- triclinic Ag2Sn3SiAs6 (P1, No. 1): PBEsol computed electronic band gap 0.00 eV